| formula | symmetry | functional | remark | E_mix (ref. MgCuHfO4 and MgCuSiO4, both Imma) [meV per atom] |
|---|---|---|---|---|
| Mg2Cu2HfSiO8 | #12 | SOGGA | doubtful: it includes the strain energy of another functional's geometry | 36.00 |